Q: What does r²SCAN+rVV10 with HSE06 band edges give for Sn2S3(101) (Pnma) contacted by ScRh3(110) (Pm-3m) (remark: this method failed a lab check: a barrier's change between two metals on one substrate)?
A: The Φ_Bn is 0.54 eV and the Φ_Bp is 0.68 eV.

Q: What does a dielectric-dependent hybrid+SOC give for NaTaO3/SrHf0.25Ge0.75O3 on LSAT(001) (remark: this method failed a lab check: barrier for electrons)?
A: The conduction band offset (SrHf0.25Ge0.75O3 relative to NaTaO3) is 0.524 eV.

Q: What does r²SCAN+rVV10 with HSE06 band edges give for ZnGa2O4(111) (Fd-3m) covered by SrAu2O4(100) (I41/a)?
A: The valence band offset (SrAu2O4 relative to ZnGa2O4) is 0.12 eV and the conduction band offset (SrAu2O4 relative to ZnGa2O4) is -1.17 eV.

Q: What does HSE06+SOC give for the Al0.25Ga0.75As0.75P0.0625Sb0.1875–In0.0625Al0.9375As0.6875P0.3125 heterointerface, coherently strained to (001)-oriented GaAs?
A: The conduction band offset (In0.0625Al0.9375As0.6875P0.3125 relative to Al0.25Ga0.75As0.75P0.0625Sb0.1875) is -0.243 eV, the valence band offset (Al0.25Ga0.75As0.75P0.0625Sb0.1875 relative to In0.0625Al0.9375As0.6875P0.3125) is 0.807 eV, the theoretical energy gap of Al0.25Ga0.75As0.75P0.0625Sb0.1875 is 1.395 eV and the theoretical energy gap of In0.0625Al0.9375As0.6875P0.3125 is 1.959 eV.

Task: estimate the r²SCAN+rVV10 result for Ga4GeO8(001) (C2/m) on a TeO2(100) (P41212) substrate.
Answer: ideal work of separation (W_sep) 0.29 J/m2, minimum distance across the interface d_min 2.56 angstrom and interfacial dipole 0.00 eV

Q: What does r²SCAN+rVV10 give for ZrTe5(010) (Cmcm) on a Ti4O5(100) (I4/m) substrate?
A: The ideal work of separation (W_sep) is 1.18 J/m2, the minimum distance across the interface d_min is 2.66 angstrom and the contact potential difference Φ(ZrTe5) − Φ(Ti4O5) is 1.90 eV.

Task: estimate the r²SCAN with HSE06 band edges result for TiAl3 on diamond(110) (remark: this method failed its lab check).
Answer: Φ_Bn 4.31 eV and Φ_Bp 0.98 eV

Q: What does r²SCAN with HSE06 band edges give for the AlN(000-1)/AuCu interface (remark: this method failed its lab check)?
A: The Φ_Bn is 4.18 eV and the Φ_Bp is 1.42 eV.

Task: estimate the r2SCAN meta-GGA result for the AlGaAs2(001)/TiSb interface.
Answer: interfacial energy γ 0.45 J/m2

Q: What does HSE06+SOC give for the AlAs0.875P0.125–In0.0625Al0.9375As heterointerface, coherently strained to (001)-oriented GaAs?
A: The conduction band offset (In0.0625Al0.9375As relative to AlAs0.875P0.125) is 0.066 eV, the valence band offset (AlAs0.875P0.125 relative to In0.0625Al0.9375As) is -0.116 eV, the theoretical energy gap of AlAs0.875P0.125 is 1.974 eV and the theoretical energy gap of In0.0625Al0.9375As is 1.923 eV.

Q: What does r²SCAN+rVV10 give for P-4m2 InGaP2(112) [zincblende (110)] on P21/c SrNb2O6(010)?
A: The ideal work of separation (W_sep) is 0.56 J/m2, the minimum distance across the interface d_min is 2.01 angstrom and the interfacial dipole is 1.04 eV.

Task: estimate the r2SCAN meta-GGA result for the CdZnTe2(001)/NiGa interface.
Answer: interfacial energy γ 1.07 J/m2

Q: What does r²SCAN+rVV10 give for In(001) (I4/mmm) on a Bi4Ge3O12(100) (I-43d) substrate?
A: The minimum distance across the interface d_min is 2.15 angstrom and the interfacial dipole is -1.09 eV.

Task: estimate the r2SCAN meta-GGA result for HfOs on GaN(0001).
Answer: interfacial energy γ 1.51 J/m2

Q: What does r2SCAN meta-GGA give for a-ZrO2 covered by crystalline VN (remark: a learned potential made the glass)?
A: The vacuum work function of the separated metal slab is 3.331 eV and the work per unit area to separate the interface without relaxation is 2.074 J/m2.

Q: What does r2SCAN meta-GGA give for the GaN(0001)/LaOs2 interface?
A: The interfacial energy γ is 0.45 J/m2.